First-principles data

## chalcopyrite ZnGeAs2 (I-42d), +2.4% uniaxial strain along [100], other dimensions held
HSE results
calculated smallest valence-to-conduction band gap at the same k-point: 0.825 eV
strain energy: 4.169 meV per atom
stress along the uniaxial loading direction (positive for tension): 2.528 GPa
experimental value: unstrained ZnGeAs2 (I-42d): band gap = 1.15 eV

## ScYLa2O6 (P-6m2, No. 187), -2% [0001] uniaxial strain
B3PW91 results
calculated band gap: 3.41 eV

## LaTaN2O (Fmmm), started as C2/m
r²SCAN results
formation energy: -2.25 eV/atom

## moly disulfide (MoS2) (P-6m2, No. 187)
r2SCAN+D3(BJ) results
lattice parameter along the a axis: 3.169 angstrom
lattice constant c: 19.07 angstrom
density: 4.808 g/cm³
mean nearest-neighbor separation: 2.401 angstrom
experimental value: MoS2 (hexagonal, molybdenite, P63/mmc): density = 5.06 g/cm³ (288 K)

## MgPb2S3 (Amm2, No. 38)
GGA-PBEsol results
average volume per atom: 23.5 Å³ per atom

## MoFe6Mg4O16 (Fmm2, No. 42)
r²SCAN results
net magnetization: 0.00 μ_B/atom

## Fe2ZnAl (I4/mmm), spins alternating (110) planes
r²SCAN results
average volume per atom: 12.7 Å³ per atom

## Ru5Nb4Ta (P2/m, No. 10)
LDA (VWN) results
DOS within ~0.2 eV of E_F: 0.687 states/eV per atom

## W3Sr2O8 (C2/m, No. 12)
HSE results
remark: doubtful: a missing or small moment may come from starting with too little spin, or none
DOS within ~0.4 eV of E_F: 0.064 states/eV per atom

## PbHg3SSe3 (P3m1)
HSE results
calculated smallest valence-to-conduction band gap at the same k-point: 0.762 eV

## AlGa3Se3S (P3m1, No. 156), at p = 1.5 GPa
rev-vdW-DF2 results
absorption edge at α = 10 μm⁻¹: 2.711 eV
reflectance at 589 nm: 29.17 %
n at 589 nm: 3.346
imaginary refractive index (589 nm): 0.081
n at 193 nm: 1.958
imaginary refractive index (193 nm): 2.395

## MoLaN3 (P21/m, No. 11)
GGA-PBEsol results
calculated band gap: 1.24 eV